Calculated properties

| Compound | Space group | Case | Theory | Remark | Result |
|---|---|---|---|---|---|
| bare CoSi2(111), ending in a Si-Co-Si trilayer | - | surface Si atom (bonded to 3 Co and 3 Si, and to C of the adsorbate; level with the adsorbate-free surface's top heavy atom) beside reacted AlMe2Cl (split into CH3AlCl (on Co and Si) and CH3 (on Si)), coverage 0.91 per nm² | PBEsol ΔSCF on r²SCAN+rVV10 geometries | its lab check passed, but had no case like this; other products may be lower | core-level Si 2p3/2 binding energy (from the Fermi level, calibrated to one measured line) 99.19 eV; core-level Si 2p3/2 binding-energy shift (relative to the substrate's own line) -0.38 eV |
| H–Si(100)(2×1) with one Si–H bond per dimer atom | - | O atom (in CO2; bonded to C, and to Si of the surface) of reacted CO2 (inserted into a surface Si-Si bond), coverage 0.85 per nm² | PBEsol ΔSCF on r²SCAN+rVV10 geometries | other products may be lower | core-level O 1s binding energy (from the vacuum level of the adsorbate-free surface, calibrated to one measured line) 536.83 eV |
| gas-phase reaction InMe2(iPr-amd) → InMe2 + iPr-amd | - | iPr-amd: N,N'-diisopropylacetamidinato | CCSD(T)//PBE0-D3(BJ) | not checked against measurements | bond dissociation enthalpy at 298 K 370.9 kJ/mol |
| CoAl/AlN/CoAl stack in short circuit ((0001)-oriented wurtzite film, Al-terminated (001) electrodes) | - | 8 cation planes thick, CsCl-type CoAl strained to fit the film, abrupt single-domain model | PBEsol on r²SCAN+rVV10 geometries | the same calculation in r2SCAN+rVV10 missed its lab check; includes any change in the interface's bonding | change in the electron barrier on polarization switching (pointing away from the electrode minus toward it) -1.04 eV |
| gas-phase reaction MoO2Br2 + cyclo[NHSiH2NHSiH2] → MoO2(NHSiH2NHSiH2Br)Br | - | second reactant: a molecular model of a silazane ring of two Si; surface modeled: silicon nitride | transition-state theory with Eckart tunneling on r²SCAN-D4//ωB97X-D3(BJ) | not checked against measurements; a structure keeps a stray imaginary mode; overstated, as the saddle lies below the reactants | log10 of the rate constant in cm³ molecule⁻¹ s⁻¹ (100 °C, high-pressure limit) -16.1; log10 of the rate constant in cm³ molecule⁻¹ s⁻¹ (200 °C, high-pressure limit) -16.1; log10 of the rate constant in cm³ molecule⁻¹ s⁻¹ (300 °C, high-pressure limit) -16.0; log10 of the rate constant in cm³ molecule⁻¹ s⁻¹ (400 °C, high-pressure limit) -15.9 |
| amorphous Ga2O3 | - | O atom (of a hydroxyl; neighbours Ga at 1.96 Å (which has 4 O), Ga at 2.15 Å (6 O), Ga at 2.25 Å (5 O); H at 0.979 Å; 0.98 Å from the defect) at interstitial H (charge +1; as a hydroxyl; nearest metals Ga at 2.5 Å, Ga at 2.7 Å, Ga at 2.8 Å, Ga at 2.8 Å and Ga at 2.8 Å) | r²SCAN with a full core hole | such values missed their lab check; a learned potential made the glass | shift of the onset of the O K-edge absorption (relative to the same atom without the defect) 1.89 eV; shift of the centroid of the O K-edge absorption (relative to the same atom without the defect) 0.85 eV |
| Mo(N(CH3)2) adsorbed on Mo/N-terminated β-Mo2N(001) | - | - | rev-vdW-DF2 | - | net Bader charge on the adsorbate -0.14 e; work function change on adsorption (one adsorbate per 1.08 nm²) -0.56 eV; highest harmonic wavenumber of the adsorbate 3009 cm-1 |
| amorphous InGaZnO_x (In/Ga/Zn molar ratio 2/2/1) | - | H atom (neighbours Zn at 1.76 Å (which has 5 O), In at 1.83 Å (5 O); nearest O at 2.23 and 2.40 Å) at interstitial H (charge -1; as H on metal; nearest metals Zn at 1.8 Å, In at 1.8 Å, Ga at 2.5 Å, Ga at 3.1 Å and In at 3.2 Å) | r2SCAN meta-GGA | such values missed their lab check, which had only other elements; a learned potential made the glass; usually not the lowest form at this charge | quadrupole coupling C_Q of ²H 0.052 MHz; field-gradient asymmetry η 0.62 |
| a-GaZnO (Ga:Zn = 5:1) | - | O atom (bonded to 3 Ga at 1.85 to 1.89 Å), defect-free, quenched sample 1 | LAK on r²SCAN geometries | such values missed their lab check; a learned potential made the glass | quadrupole coupling C_Q of ¹⁷O 5.09 MHz |
| the aqueous conversion of [InCl4(H2O)2]⁻ (distorted octahedral, singlet) to [InCl4]⁻ (tetrahedral, singlet) | - | balanced by liquid water | LC-ωPBE-D3(BJ)/SMD//B3LYP-D4 with no outer waters | not checked against measurements | standard Gibbs energy change at 25 °C -23.3 kJ/mol |
| *Al(C2H5)2 + *RuCl4 → *Al(C2H5)2Cl + *RuCl3 on Al-terminated RuAl(100) | - | - | rev-vdW-DF2 | - | Ru-Cl distance in the transition state (breaking bond) 2.73 Å; Al-Cl distance in the transition state (forming bond) 2.63 Å; magnitude of the transition state's imaginary frequency (rigid slab) 111 cm-1; net Bader charge on the adsorbate in the transition state -2.64 e; zero-point correction to the forward barrier -0.02 eV |
| SiH2Br2* → SiHBr2* + H* on the Si/Ti-terminated C54-TiSi2(131) surface (lattice parameters a < b < c) | - | - | optB88-vdW//rev-vdW-DF2 | the same calculation in rev-vdW-DF2 missed its lab check; the barrier may be too low, as DFT didn't follow the whole path; it probably has a faster way to split | energy of the transition state relative to the gas-phase reactant -1.60 eV |
| Si(001) with an overlayer of SiO2 (model 2) | - | Si atom (bonded to 1 O at 1.61 Å, 1 H at 1.67 Å and 2 Si at 2.36 to 2.46 Å; bonded to the added H; 0.1 Å into the Si from the interface) at interstitial H (charge +1; 0.2 Å into the Si from the interface) in a stack | r²SCAN ΔSCF on HSE06 geometries | atoms' shifts narrowly missed their lab check; one small model of the interface; includes a wider rearrangement of the stack; atoms move off their sites; the frozen core made Si's shifts 12% too large in test molecules | core-level Si 2p binding-energy shift (relative to the mean line inside the Si without the defect) 2.40 eV |
| wurtzite GaN | P63mc | Y on Ga's site, in its lowest form at each charge | r2SCAN meta-GGA | not checked against measurements | lowest principal value of the elastic dipole (positive if it expands the crystal) (charge 0) 11.2 eV; middle principal value of the elastic dipole (positive if it expands the crystal) (charge 0) 15.3 eV; highest principal value of the elastic dipole (positive if it expands the crystal) (charge 0) 15.3 eV |
| water attack on SiF3–OB(OH)2 with Si–O bond rupture in the aqueous phase (molecular model of borosilicate glass) | - | 3 further explicit waters, in pure water, associative path | r²SCAN-D4/SMD//B3LYP-D4 | this method missed its lab check | Gibbs energy of the reactant complex relative to the separated reactants (25 °C) 7.0 kJ/mol; Gibbs energy of the first transition state relative to the separated reactants (Si-O forms, 25 °C) 26.9 kJ/mol; Gibbs energy of the first intermediate relative to the separated reactants (adduct, 25 °C) 2.8 kJ/mol; Gibbs energy of the second intermediate relative to the separated reactants (adduct, 25 °C) -4.9 kJ/mol; Gibbs energy of the third transition state relative to the separated reactants (H transfer, 25 °C) 9.6 kJ/mol; Gibbs energy of the third intermediate relative to the separated reactants (adduct, 25 °C) 12.5 kJ/mol |
| aqueous oxidation of the Si-Si bond of Si(OH)3-SiH3 (a cluster model of silicon) by peracetic acid with HF | - | 3 further explicit waters, etchant at 1 mol/L, its parts already together, multistep oxidation | ωB97M-V/C-PCM//B3LYP-D4 | this method missed its lab check | Gibbs energy barrier at 25 °C (largest rise from the reactants or any minimum reached first) 86.5 kJ/mol; log10 of the Eyring rate per bond in s⁻¹ (25 °C, 1 mol/L of preassociated etchant) -2.4 |
| Si-O bond breaking by H2O, with assistance from HF, in the water-solvated Si(OH)3-OSi(OH)3 cluster model of SiO2 | - | 3 further explicit waters, etchant at 1 mol/L, an alternative to the lowest path found, associative path | PBE0-D3(BJ)/SMD//B3LYP-D4 | this method missed its lab check | Gibbs energy barrier at 25 °C (largest rise from the reactants or any minimum reached first) 85.4 kJ/mol |
| gas-phase ion-pair formation e⁻ + AlMe(OAc) → AlMe⁺ + OAc⁻ + e⁻ | - | - | ωB97M-V//ωB97X-D3(BJ) | not checked against measurements | thermochemical threshold energy at 0 K 8.60 eV |
| a single Co adatom on one layer of pseudomorphic W on Ru(0001) | - | - | DFT (PBEsol) | the same calculation in r2SCAN+rVV10 missed its lab check on metal adatoms; functionals disagree on its spin; the added element's arrangement is assumed | adsorption energy from the free atom (negative if bound) -5.549 eV |
| bare (100) face of TiN | - | MoCl5 adsorbed on a full inhibitor layer of butanal (bound by butanal → C4H7O* + ½ H2; 5.6 per nm²), 1.78 nm² cell | transition-state theory on r²SCAN+rVV10 | not checked against measurements; each molecule is taken to wait as the bound ion; the adsorbed precursor is ionized, so this holds only at about one per cell; with estimated vibrations | Arrhenius activation energy of molecular desorption (400 °C) 1.35 eV; log10 of the prefactor of molecular desorption in s⁻¹ (400 °C) 16.8; log10 of the rate constant of molecular desorption in s⁻¹ (250 °C) 3.8; log10 of the rate constant of molecular desorption in s⁻¹ (400 °C) 6.7; log10 of the rate constant of molecular desorption in s⁻¹ (550 °C) 8.5 |
| gas-phase reaction SiF(OMe)3 → SiF(OMe)2 + OMe | - | - | a collision-limit estimate on PBE0-D3(BJ) | not checked against measurements | log10 of an upper bound on the high-pressure rate constant in s⁻¹ (200 °C) -33.9; log10 of an upper bound on the high-pressure rate constant in s⁻¹ (300 °C) -24.5; log10 of an upper bound on the high-pressure rate constant in s⁻¹ (400 °C) -17.9 |
| isolated Al adatom at an Mn-alloyed A-type step edge on Al(111) (Mn in alternate edge sites) | - | - | DFT (PBEsol) | the same calculation in r2SCAN+rVV10 missed its lab check on barriers; the added element's arrangement is assumed | barrier for descending the step by a hop, from its upper edge 0.001 eV; barrier for descending the step by exchange, from its upper edge 0.001 eV |
| MoSi2 | I4/mmm | free-standing 0.68 nm thick (110) film, 3 atomic layers, with 5.6 Cl atoms/nm² adsorbed in an ordered layer on the top face | RPBE on rescaled r²SCAN geometries | this method missed its lab check on elements' work functions | work function (mean of the top and bottom faces) 5.07 eV |
| c-In2O3 | - | carbon substitutional on oxygen next to a germanium substitutional on indium, charge +3, on the In site with 6 O at 2.13 to 2.23 Å | r2SCAN meta-GGA | - | Bader charge of O (one atom 2.1 Å from the defect's centre) -1.29 e; Bader charge of O (mean over 2 atoms 2.3 Å from the defect's centre) -1.27 e; Bader charge of O (one atom 2.4 Å from the defect's centre) -1.27 e; Bader charge of O (one atom 2.6 Å from the defect's centre) -1.26 e; Bader charge of In (one atom 3.1 Å from the defect's centre) 1.88 e; Bader charge of In (mean over 2 atoms 3.3 Å from the defect's centre) 1.85 e |